First-principles data

- (010)-oriented cementite-type Pd3P surface, 3.7 Å film: PW91 work function 4.63 eV
- NiAs, (11-20) film, about 7 Å thick, with Cr for the outermost Ni: PW91 (remark: doubtful) work function 4.55 eV
- (010)-oriented TaTiSiGe surface [Cm], 3.6 Å film: DFT (PBEsol) work function 3.88 eV
- (110)-oriented Ni2GeSi surface [Pmm2], 6.8 Å film: DFT (PBE) work function 4.54 eV
- (100)-oriented manganese phosphide surface [Pnma], 7.7 Å film: DFT (PBEsol) work function 4.91 eV
- (010)-oriented Ti2CN surface [C2/m], 4.5 Å film: DFT (r2SCAN) work function 3.72 eV
- (11-20)-oriented In2PSb surface [R-3m], 7.9 Å film: RPBE+D3 work function 4.27 eV
- Pd3Co4, slab model of the (100) surface, about 10 Å thick ({211} on the underlying cubic axes): r2SCAN+rVV10 work function 4.61 eV
- (11-20)-oriented Sn2ZnPt surface [P-3m1], 4.4 Å film: DFT (PBE) work function 4.08 eV
- TiAl [C2/m], (010) surface, 10.2 Å film: DFT (PBE) work function 3.09 eV
- NiZr, slab model of the (001) surface, about 8 Å thick: revPBE work function 3.77 eV
- (100)-oriented monoclinic cobalt monogermanide surface, 16.9 Å film: DFT (r2SCAN) work function 4.53 eV